DFT results

SevenNet-l3i5 (machine-learned potential) run on Y₆AsBi₄Sb (space group C2) finished: B0 = 55 GPa
PBEsol0 run on Mg₂ZnCdTeSe₃ (space group Cm) finished: computed band gap = 2.5 eV
HSE06 hybrid DFT run on LaFe2Si, (11-20) film, about 8 Å thick (on the ordered crystal's own axes), with Mn for the outermost Fe finished: computed band gap = 0.0 eV
r2SCAN meta-GGA run on intermetallic CrCo₇ (space group Fm-3m), point defect Mo_Cr, site fraction 1/4 finished: unit-cell parameter a = 7.102 angstrom, average bond length at the dopant site (12 nearest neighbors) = 2.522 angstrom, relative variation of the volume per atom = 1.039 %
HSE06 hybrid DFT run on intermetallic Hf₃Rh₂Co (space group P4/mmm), point defect Ir_Rh, 25% Ir-doped finished: average DOS within approximately ±0.4 eV of the Fermi level = 0.482 states/eV per atom, spin polarisation in the vicinity of the Fermi level = 13.81 %, net spin magnetic moment per cell = 4.038 μB, highest spin moment of any atom = 1.836 μB
HSE06 hybrid DFT run on okayamalite (Ca₂B₂SiO₇), (100) surface plane, slab thickness = 7.1 Å finished: computed band gap = 5.9 eV
PBEsol+DMFT run on ScMnGe (space group I4/mmm), Y substituting for Sc, 1 in 10 finished: maximum PM-phase persistent d-shell moment = 3.415 μB, maximum short-time (τ = 0) d-shell moment = 3.603 μB
GGA-PBEsol run on calcium iridium gold germanide Ca₂Ir₃AuGe₄ (space group P-4m2), neutral point defect Va_Ca, supercell size: 40 atoms finished: average DOS within approximately ±0.4 eV of the Fermi level = 0.554 states/eV per atom
GGA-PBEsol run on yttrium iridium palladium carbide Y₂IrPdC (space group P4/mmm), point defect Lu_Y, site fraction 1/12 finished: average DOS within approximately ±0.4 eV of the Fermi level = 0.418 states/eV per atom
r2SCAN meta-GGA run on Pb₃Sn₂SSe₄ (space group I4/mmm), neutral point defect Se_Pb (next to 6 Se), supercell size: 30 atoms (remark: doubtful: the cell, or its vacuum, may be too small for this result) finished: mean outward NN displacement Δr around the defect = -0.031 angstrom
r2SCAN meta-GGA run on BaPt2Cd4 (space group P42/mnm), Hg substituting for Cd, 1 in 16 finished: energy of substitution = 0.2 eV
HSE06 hybrid DFT run on A15 Zr₃Au finished: average DOS within approximately ±0.4 eV of the Fermi level = 0.637 states/eV per atom